DFT results

## ordered Hf₀.₅Zr₀.₅S₀.₅Se₁.₅ in Cm, ultrathin sheet, 3-layer slab
rev-vdW-DF2 results
conduction band minimum below the vacuum level: 5.42 eV

## Ba₂GeO₂S₂ in P2₁/m
GGA-PBEsol results
G_VRH: 21.94 GPa
Young's modulus E in the Hill approximation: 56.57 GPa
ν_VRH: 0.289
v_L (polycrystal): 3.906 km s⁻¹
speed of sound (shear waves, polycrystal): 2.127 km s⁻¹

## LiPtPd2 in Cmmm
GGA-PBEsol results
θ_D from the mean sound velocity: 318.9 K

## La₄CoCl₅ in C2/m, neutral missing Cl atom (site 1 of 3), 30-atom cell, μ_i = μ_i(pure element)
r2SCAN+SOC results
remark: doubtful: it includes the strain energy of another functional's geometry
E_form: 4.56 eV